Calculated properties

Compound & Case & Method & Remark & ΔE$_{TS}$ (vs. separated reactants) [eV] & Activation barrier from the adsorbed state [eV] & Transition-state destabilization by the inhibitor (positive if raised), inhibited minus uninhibited surface at their respective best sites [eV] \\
\hline
a-SiO$_2$ (4.1 OH/nm²) & reaction O-H* + MoCl5 → O-MoCl4* + HCl at a full inhibitor layer of (3-aminopropyl)triethoxysilane (bound by APTES + H* → SiC7H18NO2* + C2H6O; 1.4 per nm²), less one molecule per cell,, supercell area of 1.45 nm² & optB88-vdW//r²SCAN+rVV10 & not checked against measurements; an unconfirmed saddle; one patch of a glass that a learned potential made; the slab has a lower form & -0.48 & 1.05 & 0.14 \\